With r2SCAN meta-GGA, we obtain for the (110) surface of Li5Rh3In8 (Pm-3m) (remark: on the Li3RhIn4 side of (110), C next to Rh, O to In and Li) an E_ads(dissociated CO2, adjacent fragments, r2SCAN) of -1.95 eV.
With r2SCAN meta-GGA, we obtain for a (1 1 0) slab of In8Cu4Rh3Li (No. 221) (remark: on the LiRhCu2In4 side of (110), C next to Rh, O to In and Li) an E_ads(dissociated CO2, adjacent fragments, r2SCAN) of -1.05 eV.
With r2SCAN meta-GGA, we obtain for a (1 0 0) slab of Pd5B2 (No. 15) (remark: on (100), C next to Pd, O to B and Pd) an E_ads(dissociated CO2, adjacent fragments, r2SCAN) of -0.83 eV.
Calculations on a (1 1 -2) slab of In2Tl2PtPd3Ba2 (No. 6) with r2SCAN meta-GGA (remark: on the second side of (11−2), C next to Pt, O to Ba, In and Pd) yield an E_ads(dissociated CO2, adjacent fragments, r2SCAN) of -0.47 eV.